Sr$_5$Pb$_3$F (#69), substitutional N impurity at the F site, 1/4 substitution / SevenNet-0 (machine-learned potential) / substitutional energy 4.99 eV
ScZn$_2$Ge (#123), substitutional In impurity at the Ge site, 1/8 substitution / LDA (remark: doubtful: it includes the strain energy of another functional's geometry) / substitutional energy 0.47 eV
chalcopyrite CdGeAs$_2$, substitutional Pb impurity at the Cd site, 1/8 substitution / r2SCAN / substitutional energy 1.44 eV
Ag$_2$Cu$_2$TiS$_4$ (#121), substitutional Hf impurity at the Ti site, 1/4 substitution / r²SCAN+D3(BJ) / substitutional energy 0.08 eV